Calculated properties

| Crystal | Case | Theory | Remark | Local s spin magnetization inside the PAW sphere [electrons] | α minus β p-electron population in the atom's PAW sphere [electrons] |
|---|---|---|---|---|---|
| amorphous In-Ga-Zn-O (In:Ga:Zn = 1:2:1) | O atom (neighbours Ga at 1.86 Å (which has 3 O), Ga at 1.96 Å (4 O), In at 2.17 Å (6 O), Zn at 2.34 Å (5 O); 3.02 Å from the defect) at an O vacancy (charge +1; the missing O was bonded to 1 In, 2 Ga and 1 Zn; nearest metals Ga at 1.8 Å, Zn at 2.3 Å, Ga at 2.4 Å, In at 2.5 Å and Ga at 3.6 Å) | LAK on r2SCAN geometries | a learned potential made the glass; this form is never the stable one in HSE06 | 0.005 | 0.058 |
| amorphous In-Ga-Zn oxide (In:Ga:Zn = 1:3:6) | O atom (neighbours Zn at 1.90 Å (which has 4 O), Zn at 1.92 Å (4 O), Zn at 1.92 Å (3 O), Zn at 2.08 Å (3 O); 2.48 Å from the defect) with the most spin in its sphere at an O vacancy holding two H (charge +1; as two H on metals; the missing O was bonded to 4 Zn; nearest metals Zn at 1.8 Å, Zn at 2.1 Å, Zn at 2.5 Å, Zn at 2.8 Å and Ga at 3.4 Å) | HSE06 on r2SCAN geometries | a learned potential made the glass; the structure isn't a minimum in HSE06; this form is never the stable one in HSE06 | 0.004 | 0.252 |